Computed values

| Compound | Space group | Case | Theory | Remark | Result |
|---|---|---|---|---|---|
| Ti₅In₂N₃ | R3̄m | Pb atom occupying an In lattice site, on 1 of 8 sublattice sites | PET-OMat-S (machine-learned potential) | - | substitution energy 0.67 eV |
| HfSi₂ | C2/c | Pd atom occupying a Si lattice site (next to 4 Hf and 4 Si), on 1 of 20 sublattice sites | PET-OMat-S (machine-learned potential) | - | substitution energy -0.29 eV |
| Mg2Cd4S3Se3 | P3m1 | Te substituting for Se (next to 4 Cd), 1 in 12 | r2SCAN+D3(BJ)-ATM | - | calculated widest gap near the Fermi level 1.378 eV; calculated gap between filled and empty levels 1.378 eV |
| Ta₄Pt₅Zn | P4/mmm | Pd atom occupying a Pt lattice site (site 1 of 3), 4% Pd doping | r²SCAN | - | density of states within about 0.4 eV of the Fermi level 0.489 states/eV per atom |
| ScGeTaO₆ | P4₂nm | Ti atom occupying a Sc lattice site, on 1 of 4 sublattice sites | r²SCAN | - | lattice constant a 4.638 Å; lattice constant c 9.096 Å; mean distance from the doped site to its 6 nearest neighbours 2.041 Å; change in volume per atom -0.896 % |
| Ta2W2Ru | I4/mmm | neutral Ru-on-Ta antisite, 25-atom cell, from the pure elements | PBEsol | - | formation energy 1.17 eV |
| Ba₂SrAg | Pnma | (010) facet, film thickness 11.1 Å | HSEsol | doubtful: it includes the strain energy of another functional's geometry | surface energy 0.38 J/m² |
| Mg₃MnO₄ | Cmmm | neutral Mn vacancy defect, periodic cell with 32 atoms | r2SCAN+rVV10 | - | net spin moment of the cell 5 μB; largest spin moment on one atom 4.311 μB |
| LaRh₂ | P6₃/mmc | (101̄0) facet, film thickness 13.9 Å | r²SCAN | - | mean distance to the nearest neighbour 2.798 Å; distance between the film's outermost nuclei 12.56 Å; shortest distance between two atoms 2.598 Å |
| CaMg2Zn9 | C2/m | neutral Ca-on-Mg antisite, 36-atom cell | r²SCAN | - | mean outward shift of the defect site's first shell of neighbours 0.031 Å; largest shift of a host atom 0.053 Å |
| NiAl₃ | Pnma | Pd atom occupying a Ni lattice site, on 1 of 8 sublattice sites | PBEsol | - | substitution energy -0.21 eV |
| Ca₄Sb₂N | I4/mmm | (100) facet, film thickness 7.1 Å | r²SCAN | - | density of states within about 0.2 eV of the Fermi level 0.681 states/eV per atom |
| MgHg₃ZnTe₅ | R3m | (112̄0) facet, film thickness 6.8 Å | r²SCAN | - | ionization energy 5.29 eV |
| Bi₂In₂GaSbSe₉ | Cm | - | PBEsol+D3(BJ) | - | hole mass (harmonic mean over directions) 0.751 m_e |
| Ba₂PN₃ | P1̄ | (001) facet, film thickness 6.3 Å | HSE06 | - | surface energy 0.66 J/m² |
| Sr₂Rh₄BiSb₃ | C222 | Sn atom occupying a Sb lattice site (5-fold site), on 1 of 9 sublattice sites | SG4 | doubtful: it includes the strain energy of another functional's geometry | substitution energy 0.27 eV |
| Co₃Ga₂Ge₂ | Immm | (100) facet, film thickness 7.8 Å | HSE06 | - | calculated band gap 0.00 eV |
| Zr₃Au₂Al | Fd3̄m | Mo atom occupying a Zr lattice site, on 1 of 12 sublattice sites | N12 | - | calculated gap between filled and empty levels 0.000 eV |
| In₄HgSeTe₂ | P2/m | Ga atom occupying a Hg lattice site, on 1 of 4 sublattice sites | r²SCAN | - | lattice constant a 7.261 Å; lattice constant b 4.348 Å; lattice constant c 7.556 Å; mean distance from the doped site to its 6 nearest neighbours 2.844 Å; change in volume per atom -1.006 % |
| Ti₇Cr₆ | R3̄m | (101̄1) facet, film thickness 4.1 Å | PBEsol | - | work function 3.74 eV |
| layered LiNbO₂ | - | W atom occupying a Nb lattice site, on 1 of 8 sublattice sites | PET-MAD-S 1.6+D3(BJ) (machine-learned potential) | - | substitution energy 2.43 eV |
| Heusler FeCo2Ge | Fm-3m | Cr substituting for Co, 1 in 16 | r2SCAN+rVV10 | doubtful: it includes the strain energy of another functional's geometry | substitution energy 0.91 eV |
| MgZn₄Se₄Te | Imm2 | (010) facet, film thickness 8.2 Å | SG4 | - | electron affinity 3.66 eV |
| HfZr₂NbTe₈ | P1̄ | - | optB88-vdW | - | density of states within about 0.4 eV of the Fermi level 0.467 states/eV per atom |